{"compound": "PbB₂O₄", "space_group": "Pbcn", "method": "DFT-r2SCAN", "bulk modulus K [GPa]": 57}
{"compound": "Al₂Ru", "space_group": "P6₂22", "method": "DFT-r2SCAN", "bulk modulus K [GPa]": 184}
{"compound": "Sc6C3Sb2HF", "space_group": "P3m1", "method": "DFT-r2SCAN", "bulk modulus K [GPa]": 113}
{"compound": "VSb2I2", "space_group": "P-3m1", "method": "r2SCAN+D3", "bulk modulus K [GPa]": 20}
{"compound": "Tl₂Nb₅Te₂", "space_group": "P4/mmm", "method": "DFT-PBEsol", "bulk modulus K [GPa]": 60}
{"compound": "Be₇HgTe₈", "space_group": "P1", "method": "DFT-r2SCAN", "bulk modulus K [GPa]": 56}
{"compound": "double perovskite NdSr₂SbO₆", "method": "DFT-r2SCAN", "bulk modulus K [GPa]": 136}
{"compound": "KMgBi", "space_group": "P4/nmm", "method": "DFT-r2SCAN", "bulk modulus K [GPa]": 22}
{"compound": "Ag₂Li₇As₃", "space_group": "Cc", "method": "r2SCAN+rVV10", "bulk modulus K [GPa]": 53}
{"compound": "H₂SiCO", "space_group": "I2₁2₁2₁", "method": "r2SCAN+rVV10", "bulk modulus K [GPa]": 46}
{"compound": "B1 SrO", "method": "DFT-r2SCAN", "bulk modulus K [GPa]": 94, "experiment": "bulk modulus 89 GPa"}
{"compound": "Y₂TeSe", "space_group": "R3̄m", "method": "r2SCAN+rVV10", "bulk modulus K [GPa]": 75}
{"compound": "Ga₂InAsSe₃", "space_group": "Pmm2", "method": "r2SCAN+rVV10", "bulk modulus K [GPa]": 41}
{"compound": "Al₆PtPd₂", "space_group": "Immm", "method": "DFT-PBEsol", "bulk modulus K [GPa]": 126}
{"compound": "BaZr2As", "space_group": "Cmcm", "method": "DFT-r2SCAN", "bulk modulus K [GPa]": 23}
{"compound": "NbScGe", "space_group": "P4/nmm", "method": "DFT-r2SCAN", "bulk modulus K [GPa]": 120}
{"compound": "Mn2Co2NiGeSb", "space_group": "Pmn21", "method": "DFT-r2SCAN", "bulk modulus K [GPa]": 145}
{"compound": "Sc₂Si₃", "space_group": "Cmcm", "method": "DFT-r2SCAN", "bulk modulus K [GPa]": 103}
{"compound": "Ge₅Sb₂Te₅", "space_group": "P3m1", "method": "DFT-r2SCAN", "bulk modulus K [GPa]": 29}
{"compound": "HfTi4N4", "space_group": "I4/m", "method": "DFT-r2SCAN", "bulk modulus K [GPa]": 246}
{"compound": "VWMn2Fe2AlSi", "space_group": "P-4m2", "method": "DFT-r2SCAN", "bulk modulus K [GPa]": 269}
{"compound": "TiMoAl2Si2", "space_group": "F222", "method": "DFT-r2SCAN", "bulk modulus K [GPa]": 156}
{"compound": "TiScC", "space_group": "F4̄3m", "method": "DFT-r2SCAN", "bulk modulus K [GPa]": 111}
{"compound": "2H delafossite AlAuO₂", "method": "r2SCAN+rVV10", "bulk modulus K [GPa]": 201}
{"compound": "Sn₃SrNaGeAs₄", "space_group": "R3m", "method": "r2SCAN+rVV10", "bulk modulus K [GPa]": 46}
{"compound": "Si₂TeO₇", "space_group": "P3̄1c", "method": "r2SCAN+U", "bulk modulus K [GPa]": 75}
{"compound": "Co₅Ge", "space_group": "Cmme", "method": "DFT-r2SCAN", "bulk modulus K [GPa]": 190}
{"compound": "Co6O7(OH)5", "space_group": "P21/m", "method": "r2SCAN+U", "bulk modulus K [GPa]": 167}
{"compound": "ZrAs₂O₅", "space_group": "P1̄", "method": "r2SCAN+rVV10", "bulk modulus K [GPa]": 54}
{"compound": "Y₇NaSi₈", "space_group": "Pmmn", "method": "DFT-r2SCAN", "bulk modulus K [GPa]": 78}
{"compound": "Ga₃Ni₄Ge", "space_group": "Im3̄m", "method": "DFT-r2SCAN", "bulk modulus K [GPa]": 166}
{"compound": "AuNa₅O₃", "space_group": "Ibam", "method": "DFT-r2SCAN", "bulk modulus K [GPa]": 54}